{"compound": "TaNbC2", "space_group": "R-3m", "system": "neutral C vacancy, 28-atom cell", "method": "r2SCAN", "average nearest-neighbor outward relaxation at the defect site [Å]": 0.104, "maximum displacement of a host atom from its unrelaxed position [Å]": 0.109}
{"compound": "trigonal Si3Sn", "space_group": "No. 164", "system": "neutral Si antisite on the Sn site, 32 atoms per supercell", "method": "PBEsol", "average nearest-neighbor outward relaxation at the defect site [Å]": -0.158, "maximum displacement of a host atom from its unrelaxed position [Å]": 0.188}